Computed values

compound, symmetry, system, functional, remark, result
MgCdO2, Pmmn, -, SG4, -, calculated largest energy gap near the Fermi level 1.018 eV; calculated electronic gap between occupied and empty levels 1.018 eV
orthorhombic Ta₂W₃C₅, "Amm2, #38", "neutral C-site vacancy (V_C) (site 3 of 3), supercell size: 30 atoms, reference: pure elements", BLYP, doubtful: it includes the strain energy of another functional's geometry, defect formation energy 1.27 eV
(110)-oriented tetragonal Hf₄CoAg surface, "P4/mmm, #123", slab thickness = 4.5 Å, r²SCAN, doubtful: it includes the strain energy of another functional's geometry, surface energy γ 1.95 J/m²
(101)-oriented tetragonal Ti₅RhSb₂ surface, "I4/mcm, #140", slab thickness = 6.9 Å, HSE, -, calculated band-gap energy 0.00 eV
Ir3Co2, R-3m, -, PET-OMat-S (machine-learned potential), -, E_form 0.04 eV/atom
CoPt2Al4, R-3m, "neutral Al interstitial, 28-atom cell, from the pure elements", r²SCAN, -, defect formation energy 1.41 eV
LaIr2B2C, I4/mmm, "(100) surface, 5.8 Å film", rev-vdW-DF2, -, workfunction 4.47 eV
(110)-oriented cubic TaIrZn₂ surface, "F-43m, #216", slab thickness = 13.1 Å, WC, doubtful: it includes the strain energy of another functional's geometry, surface energy γ 2.16 J/m²
cubic Cr₂₃C₆, "Fm-3m, #225", "Mo atom occupying a Cr lattice site (Mo_Cr) (3-fold site), 1 in every 23 substituted", r²SCAN, -, density of states within about 0.4 eV of the Fermi energy 0.773 states/eV per atom
(11-20)-oriented trigonal ZnHfN₂ surface, "P3m1, #156", slab thickness = 4.8 Å, PET-OMat-S (machine-learned potential), -, surface energy γ 1.61 J/m²
trigonal Hf₈C₃N₃S₂, "P-3m1, #164", "neutral C-site vacancy (V_C) (site 1 of 2), supercell size: 48 atoms, reference: pure elements", SevenNet-0 (machine-learned potential), -, defect formation energy 2.00 eV
CoNi3Al4, Pmmm, "Zn substituting for Al (next to 4 Co and 4 Ni), 1 in 16", OFR2, -, density of states within about 0.4 eV of the Fermi energy 0.514 states/eV per atom